MoSeTe, two-dimensional crystal, two layers, turned 180°, Te over Se
functional: revPBE
remark: doubtful
EA: 4.72 eV